When an O atom (in a molecule with no bond to the surface; bonded to H and C; donating an H bond to O) of intact adsorbed hexafluoroacetylacetone (enol) on amorphous SiO2 with 4.1 OH per nm² (coverage 0.69 per nm²) is calculated with r2SCAN on r2SCAN+rVV10 geometries (remark: one small patch, and a learned potential made the glass; the surface is metastable, as it has a lower form), the net Bader charge of the oxygen atom in the ground state is -1.17 e, the Bader charge on core-ionised O, counting the hole's positive charge is -0.72 e and the extra electrons in the adsorbate's Bader volumes with the core hole relative to the ground state (overestimate of charge transfer) is 0.05.

We ran LAK on r2SCAN geometries on an O atom (bonded to 1 In and 3 Zn at 1.92 to 2.13 Å) (the higher in coupling of 2 such) in non-crystalline In-Zn oxide of metal composition In:Zn = 1:5 (sample 2, generated by quenching, no defect introduced) (remark: such values missed their lab check; a learned potential made the glass) and found that its ¹⁷O C_Q is 2.80 MHz.

When a freestanding (112)-oriented tetragonal HfO2 (P42/nmc) thin film with a thickness of 8 cation layers (indices for (a, b, c) = (3.6, 3.6, 5.2) Å, 1 H2O(ads) per 36 Å² on each side) is calculated with one-shot HSE06 on r2SCAN+rVV10 orbitals and geometries (remark: not checked against measurements; it may have no barrier to the lower form; sensitive to the arrangement of H; only metastable), the ionisation potential shift relative to the clean slab (measured from the bulk valence band maximum, averaged over the two faces) is 1.67 eV.

When an isolated Ca⁰–Rb⁰ atom pair (for the lowest-energy unrestricted determinant found) is calculated with scalar-relativistic r2SCAN, the 2M_S at R = 1.2 Å is 1, the 2M_S at R = 1.3 Å is 1, the 2M_S at R = 1.4 Å is 1, the 2M_S at R = 1.5 Å is 1, the 2M_S at R = 1.6 Å is 1 and the 2M_S at R = 1.8 Å is 1.

We ran ωB97M-V/SMD//B3LYP-D4 with no outer waters on [Mo(OH)(H2O)5]2+ in water (six-coordinate octahedral, total spin 3/2) and found that its net atomic charge of molybdenum from intrinsic atomic orbitals is 1.53 e, its mean net charge per inner-sphere water molecule in the intrinsic atomic orbital basis is 0.20 e, its OH ligand charge (IAO) is -0.54 e, its q_IAO(most positive H) is 0.448 e and its spin population at the Mo center is 2.83.

We ran optB88-vdW//rev-vdW-DF2 on O adatoms on the Si-terminated (011) surface of IrSi (axes b < a < c) (in-plane cell area 1.57 nm²) (remark: not checked against measurements; the surface itself rearranges; lies above a mixture of thinner and denser layers in rev-vdW-DF2) and found that its E_f per adsorbate at 5.1 nm⁻² (average, referenced to O2(g)) is -2.52 eV.

We ran LC-ωPBE on a Si dangling bond (backed by two C and one N) near the interface of nitrided SiO2 on 4H-SiC(11-20) (0.6 Å into the 4H-SiC from interface 2, total charge 0, reaction: Si• + HF → Si-F + H) (remark: one path at one site in one model; not checked against measurements) and found that its forward barrier height is 0.76 eV, its reverse energy barrier is 1.77 eV and its reaction energy (negative = exothermic) is -1.01 eV.

We ran HSE06 on r2SCAN geometries on glide on (11-22) with slip vector 1/3[-1-123] in beryllia (BeO) (space group P6_3mc, No. 186) (interplanar spacing 0.86 Å at the slip plane) (remark: not checked against measurements) and found that its unstable SFE with both in-plane and out-of-plane relaxation is 2939 mJ/m².

We ran B2GP-PLYP-D3(BJ)//ωB97X-D3(BJ) on the gas-phase dissociation ZrCl(OMe)2 → Zr(OMe)2 + Cl (remark: not checked against measurements; a ground state's spin is unsure) and found that its bond strength (BDE, 0 K) is 5.52 eV.

We ran PBEsol + Landauer transport on the asymmetric 52.2° grain boundary (3 -4 0)/(2 -11 10) (Σ75) in CsCl-type NiAl (remark: the same calculation in r2SCAN missed its lab check on pure metals' clean boundaries; may depend on the cell's size; a form of nearly equal energy has another resistance; may not be converged) and found that its RA is 0.686 fΩ m², its mean electron reflection probability for incidence from the (3 -4 0) grain is 41.3 %, its mean electron reflection probability for incidence from the (2 -11 10) grain is 41.7 % and its areal Landauer conductance is 0.6049 ×10¹⁵ S/m².

When the reaction SiCl2(g) + H* → SiHCl2* (insertion in a surface bond) at a surface Si atom on H-passivated Si(111) (A = 1.15 nm² per surface cell) is calculated with r2SCAN+rVV10 (remark: not checked against measurements), the adsorption energy prior to reaction, negative for binding is -0.40 eV and the E_rxn (product vs. separated reactants) is -1.94 eV.

We ran r²SCAN on an O atom (neighbours Ga at 1.81 Å (which has 4 O), Ga at 1.87 Å (4 O), In at 2.23 Å (6 O)) in low-density non-crystalline InGaZnO4 (mass density 5.24 g/cm³) (sample 3, generated by quenching, no defect introduced) (remark: not checked against measurements; a learned potential made the glass) and found that its O 1s XPS binding energy shift (initial-state approximation) referenced to the mean of all O sites in the defect-free film is 0.04 eV.

We ran PBEsol on a 4-atom Ni cluster on Ti(0001) (unreacted with the surface) (remark: the same calculation in r2SCAN+rVV10 missed its lab check; the program warned about an electronic state; the slab's magnetism may be an artefact) and found that its energy of the heaped or upright form less the flat-lying form is 2.45 eV.

We ran r2SCAN with half a core hole on an O atom (neighbours Zn at 1.92 Å (which has 4 O), Zn at 2.09 Å (4 O), In at 2.25 Å (6 O), In at 2.36 Å (6 O)) in non-crystalline In-Zn oxide of metal composition In:Zn = 1:1 (pristine, quenched model 1, 1 eV broadening, energies calibrated against the measured ZnO peak) (remark: not checked against measurements; a learned potential made the glass) and found that its O K-edge absorption cross section at the 1st of 3 peaks is 1.10 Mb, its peak absorption cross section at the oxygen K edge (2nd peak out of 3) is 0.82 Mb and its absolute height of the 3rd of 3 oxygen K-edge absorption peaks is 0.45 Mb.

When the removal of one hydrogen atom from an isolated SeHCl molecule to leave SeCl is calculated with r2SCAN-D4//ωB97X-D3(BJ) (remark: not checked against measurements), the bond strength (BDE, 0 K) is 2.94 eV.

We ran rev-vdW-DF2//r2SCAN+rVV10 on the etch step (*Ge)(*GeCl)(*Si)SiCl → the surface without it + SiCl2(g) (SiCl2 leaving, with its neighbour's Cl) on Si0.5Ge0.5(100)-(2×1), with one Cl on each dimer atom (1.22 nm² cell) (remark: r2SCAN+rVV10 missed its lab check on barriers; a lower path may exist; for the first to leave a perfect terrace; one random arrangement of the alloy; other bonds change too; the products lie above the transition state; the saddle covers only part of the step) and found that its overall activation energy with desorption included, taken as the largest climb from any state to a later one is 3.44 eV.

When cyclo[CH2CH2CH2CH2CH2CH](ads) on Mo3Si(110), Si-terminated is calculated with rev-vdW-DF2, the net Bader charge of the adsorbate is -0.59 e, the adsorbate-induced work function change, one adsorbate per 1.35 nm² is -0.42 eV and the ω_max of the adsorbate (harmonic) is 2965 cm^-1.

We ran PBEsol on r2SCAN geometries on the I3 (T2) fault on the (0001) plane of aluminium nitride (AlN) (space group P6_3mc, No. 186) and found that its −eΔφ across the fault, going toward the cation face (φ = electrostatic potential) is -0.548 eV.

When scission of surface-bound Al(C2H5)2 into surface-bound Al(C2H5) and C2H5 on the Al/Ir termination of IrAl(110) is calculated with harmonic transition-state theory on rev-vdW-DF2 (remark: this method missed its lab check on barriers), the log10(kf/s⁻¹) at 200 °C is 9.4, the log10(kf/s⁻¹) at 300 °C is 10.0, the log10(kf/s⁻¹) at 400 °C is 10.5 and the log10 of the reverse rate constant in s⁻¹ at 300 °C, per site at unit coverages is 5.8.

When Al occupying Mo sites at the coincidence-lattice interface of tetragonal MoSi2(110) against Ti-terminated TiN(111) (Γ = 1/0.71 atoms/nm², 4:9 interface supercell, twisted by 0.1°, TiN lattice strained 0.9% and 0.6%) is calculated with RPBE (remark: the same calculation in r2SCAN missed its lab check; an idealized interface, with no sites tried inside the TiN; the conductor would break within itself first), the Rice-Wang ΔW_sep per solute, solute retained on the cleaved TiN surface (< 0 embrittling) is 0.04 eV.

We ran optB88-vdW//rev-vdW-DF2 on the dissociation of adsorbed CHCC into adsorbed CCC and H on the Ni/Si-terminated NiSi(111) surface (remark: not checked against measurements) and found that its reaction energy at infinite separation of the adsorbed species is 0.62 eV.

When the reaction Si-H + CH3OH → Si-OCH3 + H2 of one molecule with one Si-H bond in amorphous SiCN:H dielectric whose H atomic fraction is 39% (represented by Si36N22C28H54) (at one 1.49 Å bond picked for a low product, with the attacked Si bonded to 1 H, 1 N and 2 C, and the leaving H to 1 Si) is calculated with PBE0-D3(BJ) on r2SCAN+rVV10 geometries (remark: the glass is a bond-switching model), the computed zone-centre energy gap of the cell prior to the molecule's arrival is 5.49 eV, the computed zone-center band gap of the supercell with the intact molecule next to the reaction site is 5.55 eV, the computed supercell bandgap at the Γ point in the transition state is 5.51 eV and the computed band gap Eg of the simulation cell (Γ point, product) is 5.55 eV.

When thermal (plasma-free) ALD of Ru on Ru(0001), Ru(CO)5 + O2 chemistry (doses: 10 Pa for 2 s then 100 Pa for 10 s, with 5 s purges) is calculated with a mean-field microkinetic model on r2SCAN+rVV10//rev-vdW-DF2 (worse than guessing on published processes) (remark: this model missed its lab check; the model has no sink for the precursor's carbon, so any that stays limits growth; unlimited, CVD-like growth from an endless supply of gas, with solid C favoured), the net number of Ru atoms deposited per unit area per cycle at 300 °C is 31000 atoms/nm² and the net number of Ru atoms deposited per unit area per cycle at 400 °C is 130000 atoms/nm².

When single cobalt adatom on suspended monolayer TiS2 (1T polytype) without defects is calculated with rev-vdW-DF2 on r2SCAN+rVV10 geometries (remark: the same calculation in r2SCAN+rVV10 missed its lab check), the binding energy at the most stable site, relative to the free atom (positive = bound) is 4.46 eV and the relative energy of the permeation transition state (reference: isolated atom) is -2.75 eV.

We ran PBE0-D3(BJ)/SMD//B3LYP-D4 on the aqueous cleavage of the Si-O bond of SiF2-O in the ring SiF2O(SiH2O)3 (a cluster model of SiO2) by water (associative pathway in pure water, 3 extra explicit H2O) (remark: this method missed its lab check) and found that its Gibbs free energy of the reactant complex relative to the separated reactants at 25 °C is 21.0 kJ mol⁻¹, its Gibbs energy of activation Δ‡G for TS1 measured from the isolated reactants (formation of the Si-O bond, 25 °C) is 37.3 kJ mol⁻¹, its Gibbs energy change from the separated reactants to the first intermediate (adduct) at 25 °C is 21.3 kJ mol⁻¹, its TS2 free energy referenced to the free reactants (H-transfer step, T = 25 °C) is 20.3 kJ mol⁻¹, its G(INT2, adduct) − G(separated reactants) at 25 °C is 18.6 kJ mol⁻¹ and its G(TS3, Si-O breaking + H transfer) − G(separated reactants) at 25 °C is 47.3 kJ mol⁻¹.

When a freestanding [111]-oriented nanowire, 0.98 nm in diameter, of tantalum metal (Ta) (space group Im-3m, No. 229) (longitudinal transport at 300 K, 12 atoms per period) is calculated with r²SCAN (remark: not checked against measurements; magnetic here, unlike the bulk, perhaps spuriously; functionals differ widely on its moments), the Sharvin conductance at a Fermi-level offset of -0.2 eV is 10.2 G₀, the Sharvin conductance at a Fermi-level offset of -0.1 eV is 10.0 G₀, the Sharvin conductance at a Fermi-level offset of +0.1 eV is 8.60 G₀ and the Sharvin conductance at a Fermi-level offset of +0.2 eV is 9.39 G₀.

We ran r2SCAN+rVV10 on one NO molecule in hydrogenated silicon nitride glass (SiN:H, H atomic fraction 20%) represented by Si44N62H26 (passing through the bottleneck of one cell (ring of 9 Si and 9 N), centred 1.69 Å from the nearest atom of the undeformed glass, tightest contact O to H at 1.93 Å) (remark: the glass is a bond-switching model; the search can miss sites where the gas takes an electron or reacts; for the intact gas, which may also react with the glass) and found that its length of the activated jump is 1.8 angstrom, its greatest start-to-end displacement of an atom of the glass matrix in the activated hop is 0.6 angstrom, its saddle-point energy of that single hop relative to its higher-energy endpoint (lower-precision settings) is 0.04 eV and its barrier height of that single hop above the lower of its two minima, at coarser numerical settings is 0.11 eV.

We ran HSE06 (partly with r2SCAN force constants) + T-matrix and Boltzmann transport on Er on the Si site (ErSi) in beta-trisilicon tetranitride (charge state -1, free-carrier scattering neglected, defect concentration 1 × 10²⁰ cm⁻³, directionally averaged) (remark: the same calculation in r2SCAN missed its lab check on dopants that give free carriers; the defect's scattering is probably a little low; this method makes the pure crystal's conductivity far too high) and found that its phonon thermal conductivity at room temperature with defect-induced force-constant changes but no mass difference is 72.4 W/(m K).

When an ordered monolayer of the thiol C2H6S (R-SH → RS* + ½ H2, R = ethyl) on bare Au(111) (4.58 molecules per nm², 1 per cell) is calculated with rev-vdW-DF2 (remark: this kind of calculation missed its lab check; without the metal adatoms that real thiolates bind; such changes were mostly too negative; without the herringbone reconstruction), the overlayer-induced change in work function ΔW is -1.48 eV.

When gaseous LaO(OH) (name: hydroxooxolanthanum) is calculated with ωB97M-V//ωB97X-D3(BJ), the proportion of O 2p character in the vertically ionised molecular orbital is 78 %, the proportion of La 5d character in the vertically ionised molecular orbital is 8 %, the proportion of La 5p character in the vertically ionised molecular orbital is 4 %, the hole-orbital weight outside the occupied free-atom shells (vertical ionization) is 8 % and the root-mean-square (RMS) radius of the orbital from which the electron is removed in vertical ionization is 1.4 angstrom.

We ran RPBE//rev-vdW-DF2 on the reaction Co(Cp)* → Co(cyclo[CCHCHCHCH])* + H* on Al/Co-terminated CoAl(110) (remark: this method puts whole depositions too far uphill; may include the slab's own magnetism) and found that its reaction energy at infinite separation of the adsorbed species is 0.63 eV.

When α-PbO2-type TiO2 with 2 Ga substituted for Ti and 1 O vacancy per 16 formula units (most favorable arrangement found, P1 symmetry, no external stress) is calculated with r2SCAN+rVV10 (remark: not checked against measurements; the α-PbO2-type cell's phonons weren't tested), the average length of the bonds to titanium is 1.937 angstrom, the effective number of nearest neighbors around Ti is 5.5, the average length of the bonds to gallium is 1.919 angstrom and the effective number of nearest neighbors around Ga is 4.8.